Compound & System & Method & Remark & Solute contribution to the specific grain boundary resistance [fΩ m²] & ASR (area-specific resistance) [fΩ m²] & Mean electron reflection probability [%] & G/A (Landauer) [×10¹⁵ S/m²] \\
\hline
Mn on Ti sites of the (011) twin boundary in the C54 polymorph of TiSi2 & 3.53 solute atoms per square nanometre, a-axis shortest, c-axis longest & LDA + Landauer transport & the same calculation in r2SCAN missed its lab check on pure metals' clean boundaries; the solute hardly binds there; the solute's site lies off the boundary plane; what a magnetic solute adds depends strongly on the functional; the functionals differ on the solute's moment; may not be converged; its magnetic state is unsure & 1.36 & 2.16 & 56.8 & 0.2632 \\
S on the Si site at the (111) twin boundary in MnP-type NiSi & number of solute atoms per unit GB area = 2.63 nm⁻² & PBEsol + Landauer transport & the same calculation in r2SCAN missed its lab check on pure metals' clean boundaries; may not be converged & 0.24 & 1.71 & 51.5 & 0.3014 \\
θ-CuAl2 (101)[010] symmetric tilt grain boundary with Mn replacing Cu & number of solute atoms per unit GB area = 1.08 nm⁻² & r2SCAN + Landauer transport & this method missed its lab check on pure metals' clean boundaries; a lower structure of the clean boundary exists; the solute hardly binds there; the solute's site lies off the boundary plane; what a magnetic solute adds depends strongly on the functional; the functionals differ on the solute's moment; may not be converged & 0.090 & 0.759 & 42.6 & 0.5609 \\
Ta-decorated Σ11 (113)[1-10] STGB of FCC Ir & occupying Ir lattice sites, 2.72 solutes per nm² & PBEsol + Landauer transport & the same calculation in r2SCAN missed its lab check on pure metals' clean boundaries; may not be converged & 0.147 & 0.425 & 46.6 & 1.095 \\